Calculated properties

At the Stillinger-Weber (force field) level, Zn4Te2SSe (Amm2) shows a V/N of 24.9 Å³/atom.

At the PET-MAD-S 1.6 (machine-learned potential) level, Ga3Al2Sb5 (R3m) shows a V/N of 29.2 Å³/atom.